First-principles data

surface reaction Ru(cyclo[CCHCHCHCHCH])(chd)(ads) → Ru(chd)(ads) + cyclo[CCHCHCHCHCH](ads) on Ru(10-15), chd: 1,3-cyclohexadiene; rev-vdW-DF2 (remark: this method missed its lab check); E_TS − E_IS, with the adsorbed reactant as initial state 1.41 eV
bond scission of adsorbed CHCHO that gives CHCO* and H* on molybdenum (111); optB88-vdW//rev-vdW-DF2 (remark: the same calculation in rev-vdW-DF2 missed its lab check); E_TS − E_IS, with the adsorbed reactant as initial state 0.70 eV
reaction Ir(EtCp)* → Ir(cyclo[C(CHCH3)CHCHCHCH])* + H* on Al/Ir-terminated IrAl(110); optB88-vdW//rev-vdW-DF2 (remark: the same calculation in rev-vdW-DF2 missed its lab check); E_TS − E_IS, with the adsorbed reactant as initial state 0.65 eV
bond scission of adsorbed CH2CHCHCH2 that gives CH2CHCCH2* and H* on rhodium (211); RPBE//rev-vdW-DF2; E_TS − E_IS, with the adsorbed reactant as initial state 1.15 eV; transition-state energy referenced to the vapor-phase reactant -0.59 eV
elementary step Ir(CH2CHCH2)(CO)2* + * → Ir(CO)2* + CH2CHCH2* on Ir(211); RPBE//rev-vdW-DF2; E_TS − E_IS, with the adsorbed reactant as initial state 0.33 eV
surface decomposition of (CH3)3CN* to CH3C(CH2)(CH3)N* + H* on the Si termination of tetragonal-phase MoSi2(112); rev-vdW-DF2 (remark: this method missed its lab check); E_TS − E_IS, with the adsorbed reactant as initial state 1.81 eV
Al/Co-terminated CoAl(110): Al(Me-amd)(CH3)* -> Al(CH3)* + Me-amd*, Me-amd: N,N'-dimethylacetamidinate; rev-vdW-DF2 (remark: this method missed its lab check); E_TS − E_IS, with the adsorbed reactant as initial state 0.16 eV
surface decomposition of SiF2I2* to SiFI2* + F* on the Si termination of NiSi2(111); RPBE//rev-vdW-DF2 (remark: only an estimate, as no saddle converged; the reactant is unbound in this method, so this means little); E_TS − E_IS, with the adsorbed reactant as initial state 0.77 eV
loss of Cl from Al(N(CH3)2)2Cl* to form Al(N(CH3)2)2* + Cl* on the RhAl(110) facet with a mixed aluminum–rhodium top layer; optB88-vdW//rev-vdW-DF2 (remark: the same calculation in rev-vdW-DF2 missed its lab check); E_TS − E_IS, with the adsorbed reactant as initial state 0.61 eV; transition-state energy referenced to the vapor-phase reactant -2.29 eV
Sc(C2H4)Cl2* dissociation into ScCl2* and C2H4* on the Al/Sc-terminated Al3Sc(111) surface; optB88-vdW//rev-vdW-DF2 (remark: the same calculation in rev-vdW-DF2 missed its lab check); E_TS − E_IS, with the adsorbed reactant as initial state 0.38 eV
*CH2CC → *CH2C + *C on β-Mo2N(001) (Mo/N-terminated); r2SCAN+rVV10//rev-vdW-DF2 (remark: the same calculation in rev-vdW-DF2 missed its lab check; the program warned about an electronic state); E_TS − E_IS, with the adsorbed reactant as initial state 1.85 eV
EtCp–SiI bond cleavage in adsorbed cyclo[C(CH2CH3)(SiI)CHCHCHCH] on Si-terminated CoSi2(111) (both fragments adsorbed); rev-vdW-DF2 (remark: this method missed its lab check); E_TS − E_IS, with the adsorbed reactant as initial state 0.86 eV
the reaction SiH2I* → SiHI* + H* on Cu(111); optB88-vdW//rev-vdW-DF2 (remark: the same calculation in rev-vdW-DF2 missed its lab check); E_TS − E_IS, with the adsorbed reactant as initial state 0.77 eV
reaction N2* → 2 N* on Si-terminated TiSi(210) (axes b < c < a); optB88-vdW//rev-vdW-DF2 (remark: the same calculation in rev-vdW-DF2 missed its lab check); E_TS − E_IS, with the adsorbed reactant as initial state 0.89 eV; transition-state energy referenced to the vapor-phase reactant 0.19 eV
the reaction Rh(CH2CHCH2)(CO)2* → Rh(CO)2* + CH2CHCH2* on Si-terminated MnP-type RhSi(011) (axes b < a < c); optB88-vdW//rev-vdW-DF2 (remark: the same calculation in rev-vdW-DF2 missed its lab check); E_TS − E_IS, with the adsorbed reactant as initial state 0.06 eV; transition-state energy referenced to the vapor-phase reactant -2.68 eV
Ti(C2H4)I3* → TiI3* + C2H4* on Al-terminated γ-TiAl(110); r2SCAN+rVV10//rev-vdW-DF2 (remark: the same calculation in rev-vdW-DF2 missed its lab check; the energy of spin polarization is rev-vdW-DF2's; the slab's lower magnetic state isn't used); E_TS − E_IS, with the adsorbed reactant as initial state 0.56 eV